r2SCAN meta-GGA run on Y3Ni2PtIn3 (space group P-62m) finished: mean Bader charge (Y) = 1.62 e, mean Bader charge (Ni) = -1.29 e, mean Bader charge (Pt) = -1.59 e, mean Bader charge (In) = -0.23 e
r2SCAN+rVV10 run on WMoTe4 (space group Cmm2) finished: mean Bader charge (W) = 0.73 e, mean Bader charge (Mo) = 0.68 e, mean Bader charge (Te) = -0.35 e